DFT results

Calculations on the (100) surface of Na2CuP2O7 (space group C2/c) (ending in Na over O, from the bulk band edges) with DFT (r2SCAN) yield an electron affinity of 3.47 eV.